| Crystal | System | Theory | Remark | ΔG‡ component at 25 °C from the electronic energy in vacuum [kJ mol⁻¹] | Continuum solvation contribution to the Gibbs energy of activation at 25 °C [kJ mol⁻¹] | Contribution of the zero-point energy change to the free energy of activation at 25 °C [kJ mol⁻¹] | Thermal enthalpy contribution to the Gibbs free energy of activation at 25 °C [kJ mol⁻¹] | −TΔ‡S (25 °C) [kJ mol⁻¹] |
|---|---|---|---|---|---|---|---|---|
| hydrolysis of the Si–N bond in the SiCN cluster model Si(NH2)3-NHSi(CH3)3 by H2O in aqueous solution | associative reaction in pure water with 3 more waters included explicitly | ωB97M-V/SMD//B3LYP-D4 | this method missed its lab check; ωB97M-V's Si-N barriers are far below those from measured etch rates | 38.7 | -17.3 | 10.1 | -2.6 | 49.5 |
| aqueous cleavage of the Si-H bond of SiH(SiH3)2-H (a cluster model of silicon) by water (helped by ethylenediamine) | associative pathway, 3 additional explicit waters, etchant concentration 1 mol/L | ωB97M-V/SMD//B3LYP-D4 | this method missed its lab check | 63.6 | -22.3 | -5.8 | 0.4 | 49.4 |
| Si–O bond cleavage in Si(OH)3-OPO(OH)2 (a cluster model of phosphosilicate glass) by H3PO4 in aqueous solution | associative pathway, 3 additional explicit waters, etchant concentration 1 mol/L | ωB97M-V/SMD//B3LYP-D4 | this method missed its lab check | -14.4 | 43.8 | -3.1 | -0.4 | 1.4 |
| Si-O acid hydrolysis of Si(OSiH3)2(NH2)-OSiH3 (SiON cluster model) by H3O⁺(aq) | associative pathway, 3 additional explicit waters, etchant concentration 1 mol/L | ωB97M-V/SMD//B3LYP-D4 | this method missed its lab check | -95.6 | 37.7 | 21.3 | -6.2 | 70.1 |
| aqueous cleavage of the B-N bond of B(OH)2-NHB(NH2)2 (a cluster model of boron nitride) by water (helped by H3PO4) | associative pathway, 3 additional explicit waters, etchant concentration 1 mol/L | ωB97M-V/SMD//B3LYP-D4 | this method missed its lab check | 48.0 | -4.2 | -1.4 | -1.9 | 4.5 |
| Si-Si bond cleavage in SiHF2-SiH3 (a cluster model of silicon) by OH⁻ in aqueous solution | associative pathway, 3 additional explicit waters, etchant concentration 1 mol/L | ωB97M-V/SMD//B3LYP-D4 | this method missed its lab check | 44.9 | 10.5 | -7.7 | -0.4 | -0.9 |
| hydrolytic Si–N scission by the acid H3O⁺(aq) in a Si(NH2)3-NHSiH3 cluster representing silicon nitride | associative pathway, 3 additional explicit waters, etchant concentration 1 mol/L | ωB97M-V/SMD//B3LYP-D4 | this method missed its lab check; probably overstates the barrier, as another protonated group would leave first; another path, with a much lower barrier, may be taken instead; ωB97M-V's Si-N barriers are far below those from measured etch rates | 77.8 | -12.8 | -8.6 | -4.8 | 11.1 |
| the aqueous cleavage of the Si-O bond of Si(CH3)2(OH)-OSi(OH)3 (a cluster model of a low-k organosilicate) by HF2⁻ | 3 further explicit waters, etchant at 1 mol/L, direct path with no adduct | ωB97M-V/SMD//B3LYP-D4 | this method missed its lab check; a lower path may exist | -41.2 | 60.5 | 10.2 | 1.4 | 48.3 |
| the aqueous cleavage of the Si-O bond of Si(OH)F2-OSiH3 (a cluster model of SiO2) by HF with H3PO4 | 3 further explicit waters, etchant at 1 mol/L, its parts already together, associative path | ωB97M-V/SMD//B3LYP-D4 | this method missed its lab check | -49.9 | 19.3 | 16.1 | -3.9 | 64.4 |
| HF-induced scission of the B–O bond of the anionic complex [B(OH)3-OH]⁻ in the aqueous phase | dissociative route in 1 M etchant with 3 extra explicit solvent waters | ωB97M-V/SMD//B3LYP-D4 | this method missed its lab check | 76.4 | -43.0 | -6.9 | 1.4 | -2.5 |
| aqueous etch step in which OH⁻ breaks the Si-N bond of Si(NH2)2-NH in silicon nitride modeled as the ring cluster Si(NH2)2NH(SiH2NH)2 | associative pathway, 3 additional explicit waters, etchant concentration 1 mol/L | ωB97M-V/SMD//B3LYP-D4 | this method missed its lab check; ωB97M-V's Si-N barriers are far below those from measured etch rates | 27.7 | -34.8 | 14.8 | -6.7 | 68.3 |
| hydrolysis of the Y–O bond in the Y2O3 cluster model Y(OH)F(H2O)-OY(OH)2(H2O) by H2O in aqueous solution | hydrolysis in pure water, 3 additional explicit water molecules | ωB97M-V/SMD//B3LYP-D4 | this method missed its lab check; the metal has fewer neighbors than in many solids, so may react far more easily than its film; the metal may hold too few waters; ωB97M-V's barriers on metals are below measured ones; forms with a further bridge, which can be much lower, were left out | 52.9 | -13.3 | 1.6 | -6.1 | 13.0 |
| the aqueous cleavage of the Si-C bond of Si(CH2SiH3)2(OH)-CH2SiH3 (a cluster model of SiC or SiCO) by HF2⁻ | 3 further explicit waters, etchant at 1 mol/L, associative path | ωB97M-V/SMD//B3LYP-D4 | this method missed its lab check | -4.2 | 103.5 | 3.8 | 0.6 | 51.1 |
| aqueous cleavage of the Si-O bond of Si(C3H7)(OH)2-OSiH3 (a cluster model of a low-k film or a silane's monolayer) by HF2⁻ | associative pathway, 3 additional explicit waters, etchant concentration 1 mol/L | ωB97M-V/SMD//B3LYP-D4 | this method missed its lab check; a lower path may exist | -109.5 | 94.2 | 16.9 | -4.7 | 65.2 |
| Si-H scission by HF2⁻ (aq., Si(OSiH3)(SiH3)2-H cluster for native Si oxide) | associative pathway, 3 additional explicit waters, etchant concentration 1 mol/L | ωB97M-V/SMD//B3LYP-D4 | this method missed its lab check; rough, as its top isn't a saddle | 18.9 | 5.7 | 8.1 | 2.0 | 49.4 |
| H3PO4 attack on a Ge(OH)3-OGeH3 cluster representing GeO2 with Ge–O bond rupture in aqueous medium | associative pathway, 3 additional explicit waters, etchant concentration 1 mol/L | ωB97M-V/SMD//B3LYP-D4 | this method missed its lab check | -151.7 | 104.3 | 15.2 | -6.5 | 73.0 |
| aqueous etch step in which H2O, aided by the F⁻ ion, breaks the Si-Ge bond of the SiGe model cluster SiH2(GeH3)-GeH3 | 1 M etchant, +3 explicit H2O, direct reaction, no adduct formed | ωB97M-V/SMD//B3LYP-D4 | this method missed its lab check; ωB97M-V's barriers for Ge and SiGe are far above those from measured etch rates | -17.6 | 67.3 | -12.8 | -0.7 | 52.8 |
| aqueous cleavage of the As-O bond of As(OH)2-OAs(OH)2 (a cluster model of the native oxide of a III-V compound of As) by acid hydrolysis with H3O⁺ | associative pathway, 3 additional explicit waters, etchant concentration 1 mol/L | ωB97M-V/SMD//B3LYP-D4 | this method missed its lab check; probably too high, as the hydronium must stay beside the bond | -52.8 | 43.7 | 11.6 | -0.9 | 56.2 |
| OH⁻-mediated Ga–P bond scission in the GaP model cluster Ga(OH)2(H2O)-PH2 in water | 1 M etchant, +2 explicit H2O, hydrolytic cleavage | ωB97M-V/SMD//B3LYP-D4 | this method missed its lab check; the metal has fewer neighbors than in many solids, so may react far more easily than its film; the metal may hold too few waters; ωB97M-V's barriers on metals are below measured ones | 104.4 | -8.1 | -4.2 | -1.4 | 3.5 |
| aqueous Ge-H scission on germanium (GeH(GeH3)2-H cluster) with F⁻ as the etching species | 1 M etchant, +6 explicit H2O, direct reaction, no adduct formed | ωB97M-V/SMD//B3LYP-D4 | this method missed its lab check; ωB97M-V's barriers for Ge and SiGe are far above those from measured etch rates | 83.0 | 27.9 | -4.7 | 1.5 | 52.0 |
| Ge-H bond breaking in Ge(OH)3-H (etch species: OH⁻, solvent: water) | associative pathway, 3 additional explicit waters, etchant concentration 1 mol/L | ωB97M-V/SMD//B3LYP-D4 | this method missed its lab check; ωB97M-V's barriers for Ge and SiGe are far above those from measured etch rates | -39.4 | 73.9 | 6.6 | -3.8 | 55.8 |
| the aqueous cleavage of the Ge-O bond of Ge(OH)2F-OGe(OH)3 (a cluster model of GeO2) by F⁻ | 3 further explicit waters, etchant at 1 mol/L, associative path | ωB97M-V/SMD//B3LYP-D4 | this method missed its lab check | 74.4 | -15.9 | -12.0 | -3.0 | 7.2 |
| H2PO4⁻-mediated Si–O bond scission in the SiO2 model cluster Si(OSiH3)3-OH in water | associative pathway, 3 additional explicit waters, etchant concentration 1 mol/L | ωB97M-V/SMD//B3LYP-D4 | this method missed its lab check | -139.3 | 127.7 | 1.0 | -3.2 | 65.9 |
| aqueous cleavage of the Si-Si bond of SiH-Si across the dimer of a nine-atom cage cut from Si(100) and capped with H (a cluster model of silicon) by F⁻ | associative pathway, 3 additional explicit waters, etchant concentration 1 mol/L | ωB97M-V/SMD//B3LYP-D4 | this method missed its lab check | -78.2 | 104.4 | -3.2 | -2.2 | 61.9 |
| HF2⁻-mediated Ga–N bond scission in the GaN model cluster Ga(OH)2(H2O)-NHGa(OH)2(H2O) in water | microsolvated by 3 extra waters, 1 mol/L etchant, metal binds the entering ligand first | ωB97M-V/SMD//B3LYP-D4 | this method missed its lab check; the metal has fewer neighbors than in many solids, so may react far more easily than its film; the metal may hold too few waters; ωB97M-V's barriers on metals are below measured ones; forms with a further bridge, which can be much lower, were left out | 47.6 | 24.6 | -10.1 | -0.9 | 1.6 |
| aqueous cleavage of the Ge-H bond of GeH(GeH3)2-H (a cluster model of germanium) by HF with H3O⁺ | adduct-free direct pathway, 1 M etchant as a preformed complex, 3 added explicit waters | ωB97M-V/SMD//B3LYP-D4 | this method missed its lab check; ωB97M-V's barriers for Ge and SiGe are far above those from measured etch rates | 65.9 | 14.2 | -1.2 | 2.5 | 50.4 |
| HF attack on a GeH3-SiH3 cluster representing SiGe with Ge–Si bond rupture in aqueous medium | 1 M etchant, +3 explicit H2O, direct reaction, no adduct formed | ωB97M-V/SMD//B3LYP-D4 | this method missed its lab check; ωB97M-V's barriers for Ge and SiGe are far above those from measured etch rates | 208.2 | -70.2 | -6.8 | 5.0 | 33.5 |
| aqueous cleavage of the Ga-O bond of Ga(OH)2(H2O)-OZn(OH)(H2O)2 (a cluster model of an oxide of In, Ga, Zn or Sn, such as IGZO or ITO) by acid hydrolysis with H3O⁺ | 1 M etchant, +3 explicit H2O, hydrolytic cleavage | ωB97M-V/SMD//B3LYP-D4 | this method missed its lab check; the metal has fewer neighbors than in many solids, so may react far more easily than its film; the metal may hold too few waters; ωB97M-V's barriers on metals are below measured ones; forms with a further bridge, which can be much lower, were left out | 75.1 | -5.0 | -3.1 | -3.3 | 6.0 |
| aqueous Ge-H scission on germanium (Ge(GeH3)3-H cluster) with F⁻ as the etching species | 1 M etchant, +3 explicit H2O, direct reaction, no adduct formed | ωB97M-V/SMD//B3LYP-D4 | this method missed its lab check; ωB97M-V's barriers for Ge and SiGe are far above those from measured etch rates | 65.1 | 59.2 | -3.3 | -0.7 | 57.9 |
| NH2O⁻-mediated Si–O bond scission in the SiO2 model cluster Si(OSiH3)2F-OSiH3 in water | associative pathway, 3 additional explicit waters, etchant concentration 1 mol/L | ωB97M-V/SMD//B3LYP-D4 | this method missed its lab check | 118.0 | -59.7 | -3.3 | -3.9 | 9.0 |
| hydrolysis of the Ge–Si bond in the SiGe cluster model GeH(SiH3)(OH)-SiH3 by H2O in aqueous solution | pure water, 3 explicit water molecules added, direct reaction, no adduct formed | ωB97M-V/SMD//B3LYP-D4 | this method missed its lab check; ωB97M-V's barriers for Ge and SiGe are far above those from measured etch rates | 132.4 | -9.0 | -2.0 | -1.1 | 46.2 |
| the aqueous cleavage of the Ta-O bond of TaO(OH)2-OTaO(OH)2 (a cluster model of Ta2O5) by H2PO4⁻ | 3 further explicit waters, etchant at 1 mol/L, a path on which the metal first binds the new group | ωB97M-V/SMD//B3LYP-D4 | this method missed its lab check; rough, as its top isn't a saddle; the metal has fewer neighbors than in many solids, so may react far more easily than its film; the metal may hold too few waters; ωB97M-V's barriers on metals are below measured ones; forms with a further bridge, which can be much lower, were left out | 39.4 | 7.6 | 6.8 | -3.2 | 6.1 |